When oxidation in aqueous solution of the Si-Si bond in Si(OH)2-Si on an edge of a ten-silicon-atom cage capped with H, mimicking a (100) face, by H2O2 together with NH3 (nonconcerted oxidation, 3 additional explicit H₂O, 1 M preformed etchant complex) is calculated with B3LYP-D4/C-PCM (remark: this method missed its lab check), the free energy rise between the two structures that determine the ωB97M-V barrier (25 °C) is 55.2 kJ/mol.